Simulation summary

1. 3-atom Rh cluster on the clean buckled-dimer Ge(100)-p(2×2) surface, lowest form found, including any reaction with the surface: r²SCAN+rVV10 (remark: an atom lies within the surface; the lowest form lies wholly beneath the top layer; it reacts with the surface, and a lower structure may well be missing) cluster net spin magnetic moment from Hirshfeld analysis 0.1 μB, cluster adhesion energy referenced to the unrelaxed gas-phase cluster in its supported shape (positive means bound) 14.61 eV